## ordered Ga$_{0.75}$Al$_{0.25}$P (P$\bar{4}$3m, cubic), $\mathrm{C_{Al}}$ center, an ordered alloy, in the growth that favours it most, with chemical potentials relative to the elements of 0 eV for C and -1.49 eV for Al
r2SCAN with HSE06 band edges results
remark: not checked against measurements
E$_{f}$(q = +1, E$_{F}$ = E$_{VBM}$): 2.39 eV
E$_{f}$(q = 0, E$_{F}$ = E$_{VBM}$): 3.82 eV
E$_{f}$(q = -1, E$_{F}$ = E$_{VBM}$): 5.36 eV
formation energy with the Fermi level at midgap: 3.53 eV

## C-type Sc$_{2}$O$_{3}$, $\mathrm{Ru_{Sc}}$ center, on the 8a site with 6 O neighbours at a mean 2.12 Å, in the growth that favours it most, with chemical potentials relative to the elements of 0 eV for Ru and -6.96 eV for Sc
r2SCAN with HSE06 band edges results
remark: not checked against measurements
E$_{f}$(q = +2, E$_{F}$ = E$_{VBM}$): -4.08 eV
E$_{f}$(q = +1, E$_{F}$ = E$_{VBM}$): -2.12 eV
E$_{f}$(q = 0, E$_{F}$ = E$_{VBM}$): 0.79 eV
E$_{f}$(q = -1, E$_{F}$ = E$_{VBM}$): 4.48 eV
E$_{f}$(q = -2, E$_{F}$ = E$_{VBM}$): 9.97 eV
E$_{f}$(q = -3, E$_{F}$ = E$_{VBM}$): 15.30 eV

## orthorhombic Sb2Se3 (Pnma), As on Se's site, on the 4c site with 5 Sb neighbours at a mean 3.00 Å, in the growth that favours it most, with chemical potentials relative to the elements of 0 eV for As and -0.44 eV for Se
r2SCAN+rVV10 with HSE06 band edges results
remark: not checked against measurements
E$_{f}$(q = +4, E$_{F}$ = E$_{VBM}$): -0.69 eV
E$_{f}$(q = +3, E$_{F}$ = E$_{VBM}$): -0.15 eV
E$_{f}$(q = +2, E$_{F}$ = E$_{VBM}$): 0.78 eV
E$_{f}$(q = +1, E$_{F}$ = E$_{VBM}$): 0.64 eV
E$_{f}$(q = -1, E$_{F}$ = E$_{VBM}$): 1.29 eV
formation energy with the Fermi level at midgap: 0.58 eV

## zinc-blende ZnS, $\mathrm{Ru_{Zn}}$ center, in the growth that favours it most, with chemical potentials relative to the elements of 0 eV for Ru and -0.91 eV for Zn
r2SCAN with HSE06 band edges results
remark: not checked against measurements
E$_{f}$(q = +2, E$_{F}$ = E$_{VBM}$): 0.34 eV
E$_{f}$(q = +1, E$_{F}$ = E$_{VBM}$): 1.02 eV
E$_{f}$(q = 0, E$_{F}$ = E$_{VBM}$): 2.49 eV
E$_{f}$(q = -1, E$_{F}$ = E$_{VBM}$): 4.69 eV
E$_{f}$(q = -2, E$_{F}$ = E$_{VBM}$): 8.56 eV
formation energy with the Fermi level at midgap: 2.49 eV

## HfSiO$_{4}$ (I4$_{1}$/amd, tetragonal), $\mathrm{Mn_{i}}$ center, in the growth that favours it most, with chemical potentials relative to the elements of -0.03 eV for Mn
r2SCAN with HSE06 band edges results
remark: a lower state may be missing; not checked against measurements
E$_{f}$(q = +2, E$_{F}$ = E$_{VBM}$): -4.14 eV
E$_{f}$(q = +1, E$_{F}$ = E$_{VBM}$): 0.01 eV
E$_{f}$(q = 0, E$_{F}$ = E$_{VBM}$): 5.58 eV
E$_{f}$(q = -1, E$_{F}$ = E$_{VBM}$): 11.33 eV
E$_{f}$(q = -2, E$_{F}$ = E$_{VBM}$): 17.28 eV
E$_{f}$(q = -3, E$_{F}$ = E$_{VBM}$): 23.43 eV

## ZrSiO$_{4}$ (I4$_{1}$/amd, tetragonal), $\mathrm{Pt_{Si}}$ center, in the growth that favours it most, with chemical potentials relative to the elements of 0 eV for Pt and -7.11 eV for Si
r2SCAN with HSE06 band edges results
remark: an unsure finite-size correction; not checked against measurements
E$_{f}$(q = -4, E$_{F}$ = E$_{VBM}$): 20.79 eV

## ferroelectric SrBi$_{2}$Ta$_{2}$O$_{9}$, $\mathrm{Mn_{Sr}}$ center, in the growth that favours it most, with chemical potentials relative to the elements of -2.02 eV for Mn and -5.01 eV for Sr
r2SCAN with HSE06 band edges results
remark: not checked against measurements
E$_{f}$(q = +4, E$_{F}$ = E$_{VBM}$): -3.18 eV
E$_{f}$(q = +3, E$_{F}$ = E$_{VBM}$): -2.69 eV
E$_{f}$(q = +2, E$_{F}$ = E$_{VBM}$): -1.90 eV
E$_{f}$(q = +1, E$_{F}$ = E$_{VBM}$): -0.79 eV
E$_{f}$(q = 0, E$_{F}$ = E$_{VBM}$): 1.08 eV
formation energy with the Fermi level at midgap: 1.08 eV

## ordered ZnSe$_{0.25}$S$_{0.75}$ (P$\bar{4}$3m, cubic), $\mathrm{Bi_{Zn}}$ center, an ordered alloy, in the growth that favours it most, with chemical potentials relative to the elements of 0 eV for Bi and -0.99 eV for Zn
r2SCAN with HSE06 band edges + a polaron self-interaction correction results
remark: not converged with the cell's size; not checked against measurements
E$_{f}$(q = 0, E$_{F}$ = E$_{VBM}$): 2.23 eV

## h-BN, $\mathrm{Br_{N}}$ center, in the growth that favours it most, with chemical potentials relative to the elements of -1.08 eV for Br and -2.81 eV for N
r2SCAN+rVV10 with HSE06 band edges results
remark: not converged with the cell's size; an unsure finite-size correction; not checked against measurements
E$_{f}$(q = -3, E$_{F}$ = E$_{VBM}$): 22.56 eV

## ordered AlSb$_{0.5}$As$_{0.5}$ (P$\bar{4}$m2, tetragonal), $\mathrm{Co_{i}}$ center, an ordered alloy, in the growth that favours it most, with chemical potentials relative to the elements of -0.6 eV for Co
r2SCAN+rVV10 with HSE06 band edges results
remark: a lower state may be missing; the defect may not keep this charge in a larger cell; not checked against measurements
E$_{f}$(q = +2, E$_{F}$ = E$_{VBM}$): 1.69 eV

## Pb$_{2}$ZrTiO$_{6}$ (R3m, rhombohedral), $\mathrm{Fe_{Zr}}$ center, in the growth that favours it most, with chemical potentials relative to the elements of -2.59 eV for Fe and -9.04 eV for Zr
r2SCAN with HSE06 band edges results
remark: the defect may not keep this charge in a larger cell; not checked against measurements
E$_{f}$(q = +2, E$_{F}$ = E$_{VBM}$): -0.17 eV
E$_{f}$(q = -3, E$_{F}$ = E$_{VBM}$): 8.16 eV

## YAG (Y$_{3}$Al$_{5}$O$_{12}$), $\mathrm{Nb_{Al}}$ center, on the 16a site with 6 O neighbours at a mean 1.92 Å, with the pure elements as reservoirs
HSE06 hybrid DFT results
remark: a hybrid suits this metal reservoir poorly; not checked against measurements
E$_{f}$(q = -2, E$_{F}$ = E$_{VBM}$): 15.33 eV

## rhombohedral LiNbO$_{3}$ (R3c, rhombohedral), $\mathrm{Gd_{Li}}$ center, in the growth that favours it most, with chemical potentials relative to the elements of -4.79 eV for Gd and -1.75 eV for Li
r2SCAN with HSE06 band edges results
remark: the guest's 4f shell is frozen; not checked against measurements
E$_{f}$(q = +2, E$_{F}$ = E$_{VBM}$): -6.47 eV
formation energy with the Fermi level at midgap: -1.44 eV

## Si$_{2}$CN$_{4}$ (Aea2, orthorhombic), $\mathrm{Mo_{i}}$ center, with chemical potentials relative to the elements of -1.71 eV for Mo
r2SCAN with HSE06 band edges results
remark: a lower state may be missing; the host itself is unstable; the chemical potentials are unsure; not checked against measurements
E$_{f}$(q = +1, E$_{F}$ = E$_{VBM}$): 2.40 eV
E$_{f}$(q = 0, E$_{F}$ = E$_{VBM}$): 4.54 eV
E$_{f}$(q = -1, E$_{F}$ = E$_{VBM}$): 8.28 eV
E$_{f}$(q = -2, E$_{F}$ = E$_{VBM}$): 13.28 eV
formation energy with the Fermi level at midgap: 4.54 eV

## rutile GeO$_{2}$, $\mathrm{Cu_{i}}$ center, in the growth that favours it most, with chemical potentials relative to the elements of 0 eV for Cu
r2SCAN with HSE06 band edges results
remark: a lower state may be missing; not checked against measurements
E$_{f}$(q = +2, E$_{F}$ = E$_{VBM}$): -0.85 eV
E$_{f}$(q = +1, E$_{F}$ = E$_{VBM}$): 1.60 eV
formation energy with the Fermi level at midgap: 2.91 eV

## ordered Ga$_{0.875}$Al$_{0.125}$As (F$\bar{4}$3m, cubic), $\mathrm{Ni_{Al}}$ center, an ordered alloy, in the growth that favours it most, with chemical potentials relative to the elements of -0.36 eV for Ni and -1.02 eV for Al
r2SCAN with HSE06 band edges results
remark: not checked against measurements
E$_{f}$(q = 0, E$_{F}$ = E$_{VBM}$): 1.42 eV
E$_{f}$(q = -1, E$_{F}$ = E$_{VBM}$): 1.92 eV
E$_{f}$(q = -2, E$_{F}$ = E$_{VBM}$): 3.22 eV
formation energy with the Fermi level at midgap: 1.18 eV

## wurtzite BeO (P63mc), Ag on Be's site, with the pure elements as reservoirs
HSE06 hybrid DFT results
remark: not checked against measurements
E$_{f}$(q = -3, E$_{F}$ = E$_{VBM}$): 30.57 eV

## rutile MgF2 (P42/mnm), Ba on Mg's site, in the growth that favours it most, with chemical potentials relative to the elements of -1.15 eV for Ba and 0 eV for Mg
r2SCAN with HSE06 band edges results
remark: not converged with the cell's size; not checked against measurements
E$_{f}$(q = 0, E$_{F}$ = E$_{VBM}$): 2.86 eV

## BiSbTe3 (P2/m), C on Te's site, an ordered alloy, on the 1a site with 4 Sb + 2 Bi neighbours at a mean 3.21 Å, in the growth that favours it most, with chemical potentials relative to the elements of 0 eV for C and -0.22 eV for Te
r2SCAN+rVV10 with HSE06 band edges + a hydrogenic model with r2SCAN's band mass results
remark: an unsure finite-size correction; not checked against measurements
E$_{f}$(q = 0, E$_{F}$ = E$_{VBM}$): 4.80 eV
E$_{f}$(q = -1, E$_{F}$ = E$_{VBM}$): 4.80 eV

## monoclinic Ga$_{2}$O$_{3}$, $\mathrm{Pt_{i}}$ center, with the pure elements as reservoirs
HSE06 hybrid DFT results
remark: a lower state may be missing; a hybrid suits this metal reservoir poorly; not checked against measurements
E$_{f}$(q = +2, E$_{F}$ = E$_{VBM}$): -0.14 eV

## alpha-As2Te3 (C2/m), interstitial Mn, in the growth that favours it most, with chemical potentials relative to the elements of -1.32 eV for Mn
r2SCAN+rVV10 with HSE06 band edges results
remark: a lower state may be missing; not checked against measurements
E$_{f}$(q = +2, E$_{F}$ = E$_{VBM}$): 0.23 eV
E$_{f}$(q = +1, E$_{F}$ = E$_{VBM}$): 0.97 eV
E$_{f}$(q = 0, E$_{F}$ = E$_{VBM}$): 1.45 eV
E$_{f}$(q = -1, E$_{F}$ = E$_{VBM}$): 2.26 eV
formation energy with the Fermi level at midgap: 0.99 eV

## 2H-MoSe$_{2}$, $\mathrm{Pt_{i}}$ center, in the growth that favours it most, with chemical potentials relative to the elements of -0.12 eV for Pt
r2SCAN+rVV10 with HSE06 band edges results
remark: a lower state may be missing; not checked against measurements
E$_{f}$(q = 0, E$_{F}$ = E$_{VBM}$): 2.08 eV
E$_{f}$(q = -1, E$_{F}$ = E$_{VBM}$): 4.01 eV
formation energy with the Fermi level at midgap: 2.08 eV

## CdTe, $\mathrm{Sr_{Cd}}$ center, in the growth that favours it most, with chemical potentials relative to the elements of -3.01 eV for Sr and 0 eV for Cd
r2SCAN+rVV10 with HSE06 band edges results
remark: not checked against measurements
E$_{f}$(q = +2, E$_{F}$ = E$_{VBM}$): 1.58 eV
E$_{f}$(q = 0, E$_{F}$ = E$_{VBM}$): 1.25 eV
formation energy with the Fermi level at midgap: 1.25 eV

## Al4Sb3As (P-43m), B on Sb's site, an ordered alloy, with the pure elements as reservoirs
HSE06 hybrid DFT results
remark: not converged with the cell's size; not checked against measurements
E$_{f}$(q = -1, E$_{F}$ = E$_{VBM}$): 3.58 eV

## luzonite Ga3AlAs4 (P-43m), interstitial Si, an ordered alloy, with the pure elements as reservoirs
HSE06 hybrid DFT results
remark: a lower state may be missing; the guest may have taken a host atom's site; not checked against measurements
E$_{f}$(q = +4, E$_{F}$ = E$_{VBM}$): 2.12 eV

## MgZn7Se8 (F-43m), P on Zn's site, an ordered alloy, on the 24g site with 4 Se neighbours at a mean 2.46 Å, in the growth that favours it most, with chemical potentials relative to the elements of 0 eV for P and -1.35 eV for Zn
r2SCAN with HSE06 band edges results
remark: an unsure finite-size correction; not checked against measurements
E$_{f}$(q = +3, E$_{F}$ = E$_{VBM}$): 0.42 eV

## ordered Hf$_{0.5}$Zr$_{0.5}$O$_{2}$ (P2$_{1}$, monoclinic), $\mathrm{Bi_{Hf}}$ center, an ordered alloy, in the growth that favours it most, with chemical potentials relative to the elements of -1.56 eV for Bi and -9.21 eV for Hf
r2SCAN with HSE06 band edges results
remark: not checked against measurements
E$_{f}$(q = +1, E$_{F}$ = E$_{VBM}$): -0.56 eV
E$_{f}$(q = 0, E$_{F}$ = E$_{VBM}$): 1.41 eV
E$_{f}$(q = -1, E$_{F}$ = E$_{VBM}$): 3.33 eV
formation energy with the Fermi level at midgap: 0.47 eV

## AlSb, vanadium dopant on an Al site, in the growth that favours it most, with chemical potentials relative to the elements of -0.36 eV for V and -0.36 eV for Al
r2SCAN+rVV10 with HSE06 band edges results
remark: not checked against measurements
E$_{f}$(q = 0, E$_{F}$ = E$_{VBM}$): 1.30 eV
E$_{f}$(q = -1, E$_{F}$ = E$_{VBM}$): 2.52 eV
E$_{f}$(q = -2, E$_{F}$ = E$_{VBM}$): 4.67 eV
formation energy with the Fermi level at midgap: 1.30 eV

## bixbyite Dy$_{2}$O$_{3}$, $\mathrm{Li_{Dy}}$ center, on the 8a site with 6 O neighbours at a mean 2.28 Å, in the growth that favours it most, with chemical potentials relative to the elements of -2.46 eV for Li and -7.83 eV for Dy
r2SCAN with HSE06 band edges results
remark: the guest's 4f shell is frozen; not checked against measurements
E$_{f}$(q = +3, E$_{F}$ = E$_{VBM}$): 2.27 eV
E$_{f}$(q = +2, E$_{F}$ = E$_{VBM}$): 2.08 eV
E$_{f}$(q = +1, E$_{F}$ = E$_{VBM}$): 3.01 eV
E$_{f}$(q = -2, E$_{F}$ = E$_{VBM}$): 6.57 eV
formation energy with the Fermi level at midgap: 1.11 eV

## stibnite (Sb$_{2}$S$_{3}$), $\mathrm{As_{Sb}}$ center, on the 4c site with 5 S neighbours at a mean 2.70 Å, in the growth that favours it most, with chemical potentials relative to the elements of -0.43 eV for As and -0.8 eV for Sb
r2SCAN+rVV10 with HSE06 band edges results
remark: not checked against measurements
E$_{f}$(q = +2, E$_{F}$ = E$_{VBM}$): -0.31 eV
E$_{f}$(q = 0, E$_{F}$ = E$_{VBM}$): 0.12 eV
E$_{f}$(q = -2, E$_{F}$ = E$_{VBM}$): 3.39 eV
formation energy with the Fermi level at midgap: 0.12 eV

## ordered Mg$_{0.75}$Cd$_{0.25}$Te (P$\bar{4}$3m, cubic), $\mathrm{Ca_{Cd}}$ center, an ordered alloy, in the growth that favours it most, with chemical potentials relative to the elements of -2.79 eV for Ca and 0 eV for Cd
r2SCAN+rVV10 with HSE06 band edges results
remark: not checked against measurements
E$_{f}$(q = +2, E$_{F}$ = E$_{VBM}$): 1.69 eV
E$_{f}$(q = 0, E$_{F}$ = E$_{VBM}$): 0.86 eV
formation energy with the Fermi level at midgap: 0.86 eV

## ordered In$_{0.25}$Al$_{0.75}$P (P$\bar{4}$3m, cubic), $\mathrm{Sc_{Al}}$ center, an ordered alloy, in the growth that favours it most, with chemical potentials relative to the elements of -2.64 eV for Sc and -0.74 eV for Al
r2SCAN with HSE06 band edges results
remark: the defect may not keep this charge in a larger cell; not checked against measurements
E$_{f}$(q = -2, E$_{F}$ = E$_{VBM}$): 7.18 eV